reaction Ru(EtCp)(dmpd)* → Ru(dmpd)* + (EtCp)* on Ru(10-15) precovered with 5.9 O per nm², 1.69 nm² cell, dmpd: 2,4-dimethylpentadienyl / RPBE//rev-vdW-DF2 (remark: the barrier may be far too high, as the path may not begin at the reactant's lowest pose; the layer rearranges into a higher form than its reference, and a lower one may exist; the search may have missed a lower arrangement of the layer; the clean surface's value is doubtful) / transition-state energy relative to that on the clean surface, both referenced to the gas phase 3.00 eV
the reaction O2* → 2 O* on Si-terminated Mo3Si(110) precovered with 17.0 O per nm², 1.35 nm² cell / RPBE//rev-vdW-DF2 (remark: the layer has a lower arrangement that the search missed; the surface itself rearranges; counts from the reactant's rearranged layer; the search may have missed a lower arrangement of the layer; may include a further rebuilding of the surface; the clean surface's value is doubtful) / transition-state energy relative to that on the clean surface, both referenced to the gas phase -0.08 eV
dissociation of adsorbed MoOF4 into adsorbed MoOF3 and F on CH3-precovered Mo(110) (7.1 CH3 per nm²), 1.12 nm² cell / optB88-vdW//rev-vdW-DF2 (remark: the same calculation in rev-vdW-DF2 missed its lab check on clean surfaces' barriers; the barrier may be too high, as the path starts above the reactants' lowest state; the layer rearranges into a higher form than its reference, and a lower one may exist) / transition-state energy relative to that on the clean surface, both referenced to the gas phase 2.03 eV
the reaction MoH2Cp2* → MoHCp2* + H* on Si-terminated tetragonal MoSi2(112) precovered with 3.0 (Cp) per nm², 1.65 nm² cell / r2SCAN+rVV10//rev-vdW-DF2 (remark: the same calculation in rev-vdW-DF2 missed its lab check on clean surfaces' barriers; the search may have missed a lower arrangement of the layer; it binds differently on the clean surface) / transition-state energy relative to that on the clean surface, both referenced to the gas phase 0.71 eV